| crystal | symmetry | case | theory | remark | DOS near E_F (about ±0.4 eV) [states/eV per atom] |
|---|---|---|---|---|---|
| diiridium phosphide | Fm3̄m, #225 | - | DFT (PBE) | - | 0.348 |
| Au₂Li | P3̄m1, #164 | neutral lithium vacancy, 27-atom supercell under +1.2% (0001) biaxial strain ({111} of the parent cubic lattice) | r²SCAN+SOC | doubtful | 0.218 |
| CHf₆N₃ | Pm, #6 | zirconium incorporated on the hafnium sublattice (site 1 of 6), doped with 16.7% zirconium | DFT (PBEsol) | - | 0.475 |
| CdO₆Sn₅ | Pmm2, #25 | - | r²SCAN+D3(BJ) | - | 0.109 |
| TiTaMo2 | Fm-3m | Hf substituting for Ti, 1 in 8 | DFT (PBEsol) | - | 1.076 |
| Ga₄NP₃ | P4̄3m, #215 | - | DFT (PBE) | doubtful | 0.041 |
| Hf2CN | R-3m | under -0.5% of biaxial strain in the (0001) plane ({111} on the underlying cubic axes) | DFT (PBE) | - | 0.236 |
| C₇Nb₂Ta₃Ti₂ | R3m, #160 | - | DFT (PBE) | - | 0.310 |